| compound | symmetry | functional | result |
|---|---|---|---|
| BiPd3Ca2 | No. 166 | DFT (r2SCAN) | elastic constant (C11) 131 GPa; elastic constant (C12) 49.5 GPa; elastic constant (C13) 65.2 GPa; elastic constant (C33) 136 GPa; elastic constant (C44) 21.6 GPa; elastic constant (C14) 6.1 GPa |
| AgMgSe2O6 | No. 12 | DFT (r2SCAN) | elastic constant (C11) 42.4 GPa; elastic constant (C12) 35.8 GPa; elastic constant (C13) 31.2 GPa; elastic constant (C22) 187 GPa; elastic constant (C23) 57.0 GPa; elastic constant (C33) 95.0 GPa |
| Ta5Nb6Au | Immm | DFT (r2SCAN) | elastic constant (C11) 243 GPa; elastic constant (C12) 155 GPa; elastic constant (C13) 156 GPa; elastic constant (C22) 259 GPa; elastic constant (C23) 159 GPa; elastic constant (C33) 268 GPa |
| Nb2TaB4 | No. 71 | DFT (r2SCAN) | elastic constant (C44) 245 GPa; elastic constant (C55) 205 GPa; elastic constant (C66) 255 GPa |
| GaCa2Ba | No. 63 | DFT (r2SCAN) | elastic constant (C11) 45.9 GPa; elastic constant (C12) 8.1 GPa; elastic constant (C13) 18.5 GPa; elastic constant (C22) 33.3 GPa; elastic constant (C23) 15.1 GPa; elastic constant (C33) 25.3 GPa |
| FeC2O4·2H2O | C2/c | r2SCAN+U+rVV10 | elastic constant (C44) 11.3 GPa; elastic constant (C55) 10.9 GPa; elastic constant (C66) 6.9 GPa; elastic constant (C15) 1.1 GPa; elastic constant (C25) 0.6 GPa; elastic constant (C35) 5.0 GPa |
| ordered Zr0.75Ti0.25Se2 | No. 166 | r2SCAN+rVV10 | elastic constant (C11) 116 GPa; elastic constant (C12) 25.4 GPa; elastic constant (C13) 9.7 GPa; elastic constant (C33) 34.6 GPa; elastic constant (C44) 3.9 GPa; elastic constant (C14) 0.9 GPa |
| Ta2FePdSn2 | I-42d | DFT (r2SCAN) | elastic constant (C11) 271 GPa; elastic constant (C12) 123 GPa; elastic constant (C13) 117 GPa; elastic constant (C33) 280 GPa; elastic constant (C44) 78.4 GPa; elastic constant (C66) 72.9 GPa |
| Bi2La4S9 | No. 62 | r2SCAN+rVV10 | elastic constant (C44) 39.2 GPa; elastic constant (C55) 24.2 GPa; elastic constant (C66) 33.2 GPa |
| Bi3Sc5N | No. 193 | DFT (r2SCAN) | elastic constant (C11) 109 GPa; elastic constant (C12) 48.5 GPa; elastic constant (C13) 43.8 GPa; elastic constant (C33) 156 GPa; elastic constant (C44) 41.6 GPa |
| Ti7MnSr7BaO24 | No. 160 | r2SCAN+U | elastic constant (C11) 343 GPa; elastic constant (C12) 103 GPa; elastic constant (C13) 87.4 GPa; elastic constant (C33) 323 GPa; elastic constant (C44) 102 GPa; elastic constant (C14) -11.6 GPa |
| In5RhPr | No. 123 | DFT (r2SCAN) | elastic constant (C11) 140 GPa; elastic constant (C12) 38.7 GPa; elastic constant (C13) 46.2 GPa; elastic constant (C33) 136 GPa; elastic constant (C44) 39.7 GPa; elastic constant (C66) 39.9 GPa |
| TaHf4Sc3N8 | No. 166 | DFT (r2SCAN) | elastic constant (C11) 499 GPa; elastic constant (C12) 133 GPa; elastic constant (C13) 154 GPa; elastic constant (C33) 473 GPa; elastic constant (C44) 199 GPa; elastic constant (C14) -27.1 GPa |
| Ir7Mn4Ge6 | No. 229 | DFT (r2SCAN) | elastic constant (C11) 339 GPa; elastic constant (C12) 121 GPa; elastic constant (C44) 73.2 GPa |
| Al8Ir2W | No. 71 | DFT (r2SCAN) | elastic constant (C44) 128 GPa; elastic constant (C55) 119 GPa; elastic constant (C66) 89.1 GPa |
| Ag8AuZn2 | C2/m | DFT (r2SCAN) | elastic constant (C46) 1.9 GPa |
| ScSbO3 | R3m | DFT (r2SCAN) | elastic constant (C11) 187 GPa; elastic constant (C12) 96.1 GPa; elastic constant (C13) 43.7 GPa; elastic constant (C33) 105 GPa; elastic constant (C44) 24.7 GPa; elastic constant (C14) -5.9 GPa |
| SnGa6Ag | No. 2 | DFT (r2SCAN) | elastic constant (C44) 20.6 GPa; elastic constant (C55) 22.0 GPa; elastic constant (C66) 22.1 GPa; elastic constant (C14) -2.6 GPa; elastic constant (C15) 7.8 GPa; elastic constant (C16) 1.4 GPa |
| SnIn3Sr4 | No. 25 | DFT (r2SCAN) | elastic constant (C11) 63.3 GPa; elastic constant (C12) 21.0 GPa; elastic constant (C13) 17.3 GPa; elastic constant (C22) 45.9 GPa; elastic constant (C23) 16.0 GPa; elastic constant (C33) 63.7 GPa |
| Tm2Te5 | Cmcm | r2SCAN+rVV10 | elastic constant (C44) 19.3 GPa; elastic constant (C55) 46.6 GPa; elastic constant (C66) 19.0 GPa |
| CdCu4Ho | No. 216 | DFT (r2SCAN) | elastic constant (C11) 178 GPa; elastic constant (C12) 86.9 GPa; elastic constant (C44) 62.9 GPa |
| Ti2BaO5 | No. 62 | DFT (r2SCAN) | elastic constant (C11) 112 GPa; elastic constant (C12) 85.1 GPa; elastic constant (C13) 72.3 GPa; elastic constant (C22) 243 GPa; elastic constant (C23) 101 GPa; elastic constant (C33) 173 GPa |
| RhMo2Ta6 | No. 12 | DFT (r2SCAN) | elastic constant (C46) 10.7 GPa |
| Ni4Zr2ScGe4 | No. 71 | DFT (r2SCAN) | elastic constant (C11) 281 GPa; elastic constant (C12) 107 GPa; elastic constant (C13) 91.8 GPa; elastic constant (C22) 248 GPa; elastic constant (C23) 87.2 GPa; elastic constant (C33) 304 GPa |